hafnium ruthenium silicide HfRuSi in Pnma, #62, (010) slab, slab thickness = 8.1 Å by HSEsol → calculated band gap 0.0 eV
Ga$_2$O$_7$Si$_2$ in P2$_1$/c, #14 by r²SCAN+D3(BJ) → calculated band gap 4.7 eV
magnesium hafnium sulfide MgHf$_2$S$_4$ in C2/m, #12, (001) slab, slab thickness = 16.4 Å by mBEEF → calculated band gap 0.0 eV
CdHg$_2$Se$_3$TeZn in Cm, #8 by PBEsol → calculated band gap 0.0 eV
intermetallic AuAg$_8$, (110)-oriented film, film thickness ~12 Å, {100}-oriented with respect to the parent cubic axes, Cd in place of the outermost Ag by HSE06 → calculated band gap 0.0 eV
K$_2$O$_4$PTl(100) slab in Imm2, #44, slab thickness = 11.3 Å by LDA → calculated band gap 3.3 eV
intermetallic Pd$_4$Cu$_3$In$_2$(010) slab in C2/m, #12, slab thickness = 6.0 Å by HSE06 → calculated band gap 0.0 eV
Cl$_3$MoN in P$\bar{1}$, #2 by vdW-DF2 → calculated band gap 1.5 eV